{"compound": "MnNa3H6", "space_group": "R-3", "system": "(11-20) biaxial strain, ε = -2.4%", "method": "hybrid DFT (HSE06)", "largest local spin magnetic moment μ_spin [μ_B]": 1.723, "E_strained − E_unstrained [meV atom⁻¹]": 3.091, "average in-plane normal stress (+ tensile, − compressive) [GPa]": -1.728}